DFT results

r2SCAN predicts that a Sb dopant on a Se site in stannite copper cadmium germanium selenide (1 in 16) has a lattice constant a of 5.782 Å, a lattice constant c of 11.19 Å, an average of the 4 shortest interatomic distances from the doping site of 2.592 Å and a relative change in volume per atom of 1.300 %.